With vdW-DF3-opt2, we obtain for Cd2Sn3O8 in C2/m (at 6 GPa) a cell volume per atom of 13.1 Å³/atom.